Calculated properties

hydroxylated α-cristobalite SiO2(101) (single silanols, 4.9 OH/nm²), band of the antisymmetric deformation of CH3 bonded to N (11 modes per cell) at the reacting site after the step Mg-O-H* + Hf(NMe2)4 → Mg-O-Hf(NMe2)3* + HNMe2 (earlier: MgCp2 binds at O-H and loses Cp as CpH, then H2O replaces the grafted group's Cp with OH, releasing CpH), cell covering 1.6 square nanometres by r²SCAN+rVV10 (remark: not checked against measurements; the product may have lower forms) → IR intensity per cell with the field normal to the surface 27 km/mol
otherwise hydrogen-covered AlN(0001) surface, reaction Cl* + H* → HCl(g) (recombinative desorption) at two neighbouring top atoms (Al-Cl and Al-H), θ_H = 0.75 ML, cell area 1.00 nm² by r²SCAN+rVV10 → zero-point vibrational energy (ZPVE) correction to the reaction energy for forming the separated products -0.09 eV
layered hexagonal ZnO doped with 4.17 cat% Mn, held flat, fully relaxed, single Zn46Mn2O48 SQS by HSE06 on r²SCAN+rVV10 geometries (remark: not checked against measurements; a structure has almost no gap, so the k-mesh may be too coarse) → ΔE relative to wurtzite 126.8 meV per formula unit
amorphous mixed oxide of indium, gallium and zinc in the atomic proportions 10:1:1, O atom (bonded to 3 In and 1 Ga; 3.65 Å from the defect) at an O vacancy (charge +2; the missing O was bonded to 4 In; nearest metals In at 2.1 Å, In at 2.2 Å, In at 2.5 Å, In at 2.7 Å and In at 3.0 Å) by r2SCAN meta-GGA (remark: such values missed their lab check; a learned potential made the glass; includes a lasting rearrangement of the glass) → electric quadrupole coupling constant C_Q of the O-17 nucleus 2.04 MHz, EFG asymmetry parameter η 0.50
O vacancy complexed with NH near the m-HfO2(001)/a-SiO2 heterointerface, 0.7 Å from interface 1, on the monoclinic HfO2 side by HSE06 hybrid DFT (remark: one site in one model; the passivant doesn't stay bonded at the defect; the defect moves or rebonds away from this site; this method missed its lab check) → E_t − E_V (+4/+3, m-HfO2) 1.11 eV
rutile titanium(IV) oxide, Os atom occupying a Ti lattice site (Os_Ti), charge +1, spin 3/2, about D2h symmetry, nucleus: Os with 6 O at 1.94 to 1.96 Å, part of the defect and with the most spin by DD-PBE0 on HSE06 geometries (remark: transition-metal guests' couplings missed their lab check; the orbital term is left out, and may be large; the isotropic part lacks core polarization) → Os-189 anisotropic HFCC b (A∥ = a + 2b) -2.01 MHz
hydroxylated monoclinic HfO2(-111), with 2.3 terminal OH and 2.3 bridging OH per nm², surface O atom (bonded to 3 Hf, and to Ta of the adsorbate; 1.3 Å below the adsorbate-free surface's top heavy atom) beside the adsorbed product of the step O-Ta(NtBu)(NEt2)2* + H2O → O-Ta(NtBu)(NEt2)(OH)* + HNEt2 (earlier: Ta(NtBu)(NEt2)3 binds at O-H and loses NEt2 as HNEt2), coverage 0.76 per nm² by HSE06 ΔSCF on r²SCAN+rVV10 geometries (remark: its lab check passed, but had no case like this; the product may have lower forms) → O 1s BE (vs. E_vac of the adsorbate-free surface, one-point calibration to experiment) 535.52 eV, ΔE_B(O 1s) relative to the substrate line 0.33 eV
interstitial O near the interface of SiO2 on Si0.75Ge0.25(001) strained to Si, 3.7 Å into the amorphous SiO2 from interface 2, bonded to 1 O + 1 Si at charge 0, bonded to 2 Si at charge -2 by r2SCAN meta-GGA (remark: one site in one model; one charge is only metastable; its depth differs with its charge; the same calculation in HSE06 missed its lab check) → E(0/-1) − E_V, with E_V of Si0.75Ge0.25 -0.59 eV
Si(100)-(2×1) with Cl-saturated dimers (1 Cl on each dimer Si), one impact of a neutral 25 eV He atom, incident at 0° to the surface normal, trajectory 1.91 Å and 0.14 Å from two Si atoms at depths of 1.2 Å and 2.5 Å below the top respectively, 0 K slab by r²SCAN molecular dynamics (remark: not checked against measurements; the pseudopotentials make the closest collision's repulsion too low; one trajectory, not a mean) → N_broken (slab bonds, final) 0.00
gaseous CHF3, name: trifluoromethane by G0W0@ωB97X-D3(BJ)//ωB97X-D3(BJ) (remark: not checked against measurements) → electron binding energy of occupied level 5, numbered downward from the highest with degenerate levels taken together 20.6 eV, electron binding energy of occupied level 6, numbered downward from the highest with degenerate levels taken together 21.1 eV, electron binding energy of occupied level 7, numbered downward from the highest with degenerate levels taken together 24.5 eV, electron binding energy of occupied level 8, numbered downward from the highest with degenerate levels taken together 39.0 eV, electron binding energy of occupied level 9, numbered downward from the highest with degenerate levels taken together 41.4 eV
Mo2C in Pbcn, ζ-Fe2N-type structure, axes a < c < b, in shear on (010) along [001], other stresses relaxed by DFT (PBEsol) → Cauchy shear stress at 1.4% shear strain 2.18 GPa, Cauchy shear stress at 3.5% shear strain 5.42 GPa, Cauchy shear stress at 7% shear strain 10.5 GPa, Cauchy shear stress at 10.5% shear strain 14.7 GPa, Cauchy shear stress at 14% shear strain 17.6 GPa, Cauchy shear stress at 17.5% shear strain 19.6 GPa
vacancy-compensated N-doped ZrO2 (monoclinic, P21/c) with 3.12% N on anion sites and 1.56% vacancies on O sites, lattice-matched to the (001) plane of the polar phase at +2% biaxial strain, in its own lowest-energy orientation, Zr32O61N2 supercell by HSE06 on r²SCAN+rVV10 geometries (remark: not checked against measurements) → highest occupied level relative to that of the polar Pca2_1 film, aligned at the anions -0.18 eV, CBM relative to the polar Pca21 film's CBM, anion-aligned 0.15 eV